Calculated properties

Crystal, Case, Functional, Remark, ¹⁷O quadrupolar coupling constant C_Q [MHz]
low-density amorphous InGaZnO₄ (4.75 g/cm³), "O atom (bonded to 1 In and 3 Zn at 1.98 to 2.12 Å), defect-free, melt-quenched sample 5", r2SCAN with semicore states, such values missed their lab check; a learned potential made the glass, -3.13